DFT results

Q: What does PBEsol give for BeCuAuSiSe4 (space group I-4)?
A: The atomic volume is 20.5 Å^3/atom.

Task: estimate the PBEsol result for Mg$_{3}$HgTe$_{4}$ (space group P-43m, no. 215) (at 2 GPa).
Answer: lowest q = 0 optical phonon frequency ν$_{opt}$ (minus sign if imaginary) 21.29 cm^-1, average lattice thermal conductivity at 300 K 1.338 W m-1 K-1 and lattice thermal conductivity (κ$_{xx}$ + κ$_{yy}$ + κ$_{zz}$)/3 at 300 K with one isotope per element 1.350 W m-1 K-1

Task: estimate the r²SCAN+rVV10 result for BeMg$_{3}$S$_{4}$ (space group I-42m, no. 121).
Answer: atomic volume 20.2 Å^3/atom

Task: estimate the PBEsol result for SrNiSi (space group P4/nmm, no. 129) (remark: without LO-TO splitting).
Answer: highest optical phonon frequency at Γ 360 cm^-1